{"formula": "low quartz (silicon dioxide)", "case": "complex of a nitrogen-on-oxygen substitution and a germanium-on-silicon substitution, charge +1, spin 1, about C1 symmetry, nucleus: Si with 3 O at 1.58 Å and 1 N at 1.81 Å, 1.81 Å from the atom with the most spin", "xc": "PBEsol on HSE06 geometries", "remark": "the isotropic part lacks core polarization", "isotropic part of the ²⁹Si hyperfine tensor [MHz]": 18.9, "anisotropic ²⁹Si hyperfine constant b (A∥ = a + 2b) [MHz]": -0.49}
{"formula": "Ge:In (Fd-3m, [In] = 3.4×10²⁰ cm⁻³, 0.781% of Ge sites)", "case": "periodically doped with neutral impurities, r2SCAN cell parameters from before doping, excluding SOC, CB edge read at the L point", "xc": "r²SCAN", "remark": "not checked against measurements", "rigid-band EV − EF of the undoped host at the same hole density [eV]": 0.214, "g(EF) of the undoped host in the rigid-band model at equal hole concentration [per eV per cm³]": 2.6e+21}
{"formula": "interstitial fluorine in amorphous indium gallium zinc oxide (In:Ga:Zn = 3:1:2)", "case": "site where it relaxes to a fluoride ion in the -1 charge state, d(F–In) = 2.09, 2.30, 2.56 Å, EF = EC, μ_F = ½E(F2)", "xc": "DD-PBE0", "remark": "a learned potential made the glass; not checked against measurements; one site in one model", "energy required to form the defect in charge state -1 [eV]": -3.06}
{"formula": "gaseous Fe(CO)3(NCMe)", "case": "name: (acetonitrile)tricarbonyliron", "xc": "PBE0-D3(BJ)//ωB97X-D3(BJ)", "remark": "not checked against measurements; a ground state's spin is unsure", "adiabatic ionisation energy [eV]": 6.27}
{"formula": "silicon", "sg": "Fd-3m", "case": "primary Si recoil, struck atom bonded to 4 Si, 20.6 eV transferred, single event, 144 atoms per cell, 0 K, initial momentum along [0.72 1 0.27], 24° off the direction to a bonded atom, Si lying 2.1 Å downrange at a lateral offset of 1.0 Å", "xc": "r2SCAN molecular dynamics", "distance between the recoiling atom and its original site 37.39 fs into the recoil [Å]": 2.44, "distance between the recoiling atom and its original site 54.74 fs into the recoil [Å]": 2.82, "distance between the recoiling atom and its original site 85.55 fs into the recoil [Å]": 2.80}
{"formula": "H interstitial in low-density amorphous InGaZnO4 (5.53 g/cm³)", "case": "sample average, EF set to the CBM, μ = ½E(H2)", "xc": "DD-PBE0", "remark": "a learned potential made the glass; the activation energy is too high, to judge by measurements", "ΔEf(min) + ΔEm(long-range) for charge state +1 [eV]": 0.85}
{"formula": "clean TiN(100)", "case": "MoO2Cl2 adsorbed on a full inhibitor layer of pyridine (bound by pyridine → C5H4N* + ½ H2; 4.5 per nm²), less one molecule per cell,, 1.78 nm² periodic slab model", "xc": "transition-state theory on optB88-vdW//r2SCAN+rVV10", "remark": "not checked against measurements; the adsorbed precursor is ionized, so this holds only at about one per cell; with estimated vibrations", "Arrhenius E_des for intact molecular desorption at 400 °C [eV]": 1.09, "lg(k_des/s⁻¹), molecular desorption, T = 250 °C": 5.9, "lg(k_des/s⁻¹), molecular desorption, T = 400 °C": 8.3, "lg(k_des/s⁻¹), molecular desorption, T = 550 °C": 9.7}
{"formula": "a-In-Zn-O (cation ratio In:Zn = 1:2)", "case": "In atom (with a share of the trapped electrons; neighbours O at 2.18, 2.20, 2.28 and 2.43 Å; nearest metal Zn at 2.93 Å; 1.95 Å from the defect) at an O vacancy (charge 0; the missing O was bonded to 1 In and 3 Zn; nearest metals In at 1.9 Å, Zn at 2.0 Å, Zn at 2.5 Å, Zn at 2.6 Å and Zn at 3.3 Å)", "xc": "r²SCAN", "remark": "not checked against measurements; a learned potential made the glass; the structure isn't a minimum in HSE06; includes a lasting rearrangement of the glass; with the core hole its sign may differ", "In 1s binding energy shift in the initial-state approximation, relative to the In mean in the pristine film [eV]": 0.23, "initial-state In 1s core-level shift (CLS) from the same atom's binding energy in the pristine structure [eV]": 0.12}
{"formula": "a-In-Zn-O (cation ratio In:Zn = 1:3)", "case": "Zn atom (bonded to 4 O; 3.77 Å from the defect) at an O vacancy (charge 0; the missing O was bonded to 2 In and 1 Zn; nearest metals Zn at 1.6 Å, In at 1.9 Å, In at 2.3 Å, Zn at 2.7 Å and Zn at 3.1 Å)", "xc": "HSE06 on r2SCAN geometries", "remark": "such values missed their lab check; a learned potential made the glass; it may ionize in a larger cell", "⁶⁷Zn quadrupolar coupling constant C_Q [MHz]": 10.2}
{"formula": "amorphous Ta2O5 surface bearing 4.7 OH groups per nm²", "case": "reaction O-H* + MoCl5 → O-MoCl4* + HCl at a full inhibitor layer of butanethiol (bound by BuSH + OH* → C4H9S* + H2O; 3.1 per nm²), 1.27 nm² periodic slab model", "xc": "optB88-vdW//r2SCAN+rVV10", "remark": "not checked against measurements; one patch of a glass that a learned potential made; other bonds change too; the reference layer relaxed to a lower form; the slab has a lower form", "energy change of reaction from isolated reactants to adsorbed products [eV]": -0.21, "ΔE, separated reactants → separated products [eV]": -0.02}
{"formula": "Al-doped polar orthorhombic HfO2 (Pca2₁) with Al on 12.5% of cation sites and charge-compensating vacancies on 3.12% of O sites", "case": "biaxially strained (+2%) (001) film, one Hf28Al4O62 special quasi-random supercell, monodomain state, direction 1 the long axis and direction 3 the polar axis, with P measured from fluorite", "xc": "PBEsol", "remark": "not checked against measurements; a more distorted form of the stress-free polar phase is lower", "elastic stiffness C11 [GPa]": 166, "elastic stiffness C22 [GPa]": 333, "elastic stiffness C33 [GPa]": 294, "elastic stiffness C23 [GPa]": 107, "elastic stiffness C13 [GPa]": 37, "elastic stiffness C12 [GPa]": 67}
{"formula": "gas-phase dissociation IrMe(CO)⁺ → Ir(CO)⁺ + CH3", "xc": "ωB97M-V//ωB97X-D3(BJ)", "remark": "not checked against measurements; unsure, as CCSD(T) disagrees; includes a large, rough spin-orbit shift", "dissociation energy (T = 0 K) [eV]": 2.87}
{"formula": "gas-phase abstraction Ru(acac)2(CO)2 + H → Ru(CH3C(O)CHC(CH2)O)(acac)(CO)2 + H2", "case": "acac: acetylacetonate", "xc": "PBE0-D3(BJ)//ωB97X-D3(BJ)", "remark": "the same calculation in ωB97M-V missed its lab check on activation energies", "enthalpy of the doublet transition state relative to the separated reactants at 298 K [kJ mol⁻¹]": 15.4}
{"formula": "bare C54-TiSi2(001)", "case": "Ta atom (in Cl4Ta; bonded to 4 Cl, and to 2 Si and 2 Ti of the surface) of reacted TaCl5 (split into Cl4Ta (on Si and Ti) and Cl (on Ti)), coverage 0.64 per nm²", "xc": "PBEsol ΔSCF on r2SCAN+rVV10 geometries", "remark": "not checked against measurements; the thin slab distorts; the surface is metastable, as it has a lower form; other products may be lower; less sure for a transition metal in a compound", "Ta 4f7/2 binding energy shift relative to Ta bonded to 5 Cl in gas-phase TaCl5, with the work function of the adsorbate-free surface added [eV]": -6.05}
{"formula": "single Ir adatom on clean α-Al2O3(0001)", "xc": "r2SCAN+rVV10", "remark": "this method missed its lab check on metal adatoms", "adsorption energy referenced to the isolated gas-phase atom (negative if bound) [eV]": -2.207}
{"formula": "a shorted capacitor of polar (Pca21) Hf0.5Zr0.5O2 (001) between Ir(001) electrodes", "case": "8 cation planes thick, ordered alloy, fcc Ir strained to fit the film, abrupt single-domain model, polarization counted from cubic fluorite", "xc": "r2SCAN+rVV10", "remark": "not checked against measurements; the electrode is strained by up to 7.4%; an electrode reconstructed", "zero-field out-of-plane polarisation of the structure at the film centre, referenced to the cubic fluorite phase [μC/cm2]": 61.9, "electric displacement at the centre of the film [μC/cm2]": 63.2, "out-of-plane strain εzz in the middle of the film (vs. bulk at the same in-plane lattice constants) [%]": -0.4}
{"formula": "gaseous BMe(NMe3)", "case": "name: methyl(trimethylamine)boron", "xc": "ωB97M-V//ωB97X-D3(BJ)", "ground-state multiplicity": 1}
{"formula": "interstitial oxygen in amorphous indium zinc oxide (In:Zn = 1:1)", "case": "at a site where it rests at charge 0 as a peroxide ion, with O bonded to Zn at 1.99 Å, Zn at 2.16 Å, In at 2.21 Å, and O bonded to Zn at 2.12 Å, Zn at 2.19 Å, In at 2.30 Å", "xc": "r²SCAN", "remark": "a learned potential made the glass; not checked against measurements, and a related check on crystals missed; one site in one model", "trap level Et − Ev (0/2−) [eV]": 0.62}
{"formula": "gas-phase reaction ZnH(tBu) → ZnH2 + Me2C=CH2", "xc": "ωB97M(2)//PBE0-D3(BJ)", "remark": "not checked against measurements", "HTS − H_reactants at 298 K, single step [kJ mol⁻¹]": 189.7}
{"formula": "Pt6 cluster on Ru(0001)", "case": "no reaction with the surface", "xc": "PBEsol", "remark": "the same calculation in r2SCAN+rVV10 missed its lab check; a larger cell may hold a lower, longer shape", "energy of the heaped or upright form less the flat-lying form [eV]": 1.50}
{"formula": "monoclinic ZrO2", "sg": "P21/c", "case": "Ga on Zr's site, charge -1, no free-carrier scattering, 1e20 defects/cm³, averaged over directions", "xc": "r2SCAN + T-matrix and Boltzmann transport", "remark": "this method missed its lab check on dopants that give free carriers; the defect's scattering is probably a little low; the host's anharmonic force constants fit less well than usual", "κ_lat at 300 K with the defect modeled as a pure force-constant perturbation [W/mK]": 9.13}
{"formula": "inward diffusion of O at the Si-terminated MnP-type RhSi(011) surface", "case": "axes b < a < c, 1.3 O atoms/nm², from its most stable site up to 2.15 Å deep to that 2.15 to 4.3 Å deep", "xc": "r2SCAN+rVV10 + harmonic transition-state theory on rescaled rev-vdW-DF2 geometries and vibrations", "remark": "not checked against measurements", "log₁₀(k/s⁻¹) at 200 °C": 9.1, "log₁₀(k/s⁻¹) at 300 °C": 9.8, "log₁₀(k/s⁻¹) at 400 °C": 10.2}
{"formula": "complexation equilibrium [TiCl(OH)3(H2O)2] + H⁺ + Cl⁻ ⇌ [TiOCl2(H2O)3] + H2O in aqueous medium", "xc": "LC-ωPBE-D3(BJ)/SMD//B3LYP-D4 with no outer waters and a literature proton hydration energy", "remark": "not checked against measurements, and ωB97M-V/SMD's mean absolute error on binding constants is 8.1 log units; a structure keeps a stray imaginary mode", "log Keq at 25 °C": 8.8}
{"formula": "(0001) face of graphite", "case": "one impact of a neutral 56 eV Ar atom, incident along the normal, on a line that passes 0.70 Å from C at the top and 0.72 Å from C at the top, slab at 0 K", "xc": "r2SCAN molecular dynamics", "remark": "the total energy wasn't well conserved; one trajectory, not a mean", "largest recoil energy imparted to any one carbon atom of the target [eV]": 8.98}